Computed values

Crystal  System  Functional  Bader charge of O (ground state) [e]  Bader charge of O (with the core hole, counting its charge) [e]  Adsorbate's gain of Bader electrons with the core hole (which overstates the charge transfer)
(101)-oriented α-cristobalite SiO₂ with a single-silanol surface concentration of 4.9 × 10¹⁴ cm⁻²  O atom (in a molecule with no bond to the surface; bonded to C; accepting 2 H bonds from O) of intact adsorbed CF3COOH, adsorption density 0.61 nm⁻²  r²SCAN on r²SCAN+rVV10 geometries  -1.20  -0.68  0.10